Computed values

When U₂LaCs₃O₉ (P3̄m1) is calculated with r2SCAN, the electron DOS mass mde is 32 m₀, the effective DOS Nc (T = 300 K) is 4.6e+21 cm⁻³, the energy distance from the lowest conduction band to the next is 0.00 eV, the hole effective mass mp* is 1.2 m₀, the m*_DOS,h is 2.3 m₀ and the valence-band effective DOS at 300 K is 8.6e+19 cm⁻³.